Calculated properties

When the band of the symmetric Ge-H stretch of GeH3 bonded to Ge (one mode per cell) at the reacting site after the step GeH4(g) → GeH3* + H* (at neighbouring atoms of two dimers in one row (bare Ge and bare Ge)) on adsorbate-free Si(001)-(2x1) (cell covering 2.4 square nanometres) is calculated with rev-vdW-DF2 (remark: not checked against measurements; the product may have lower forms), the out-of-plane IR intensity per cell is 26 km/mol.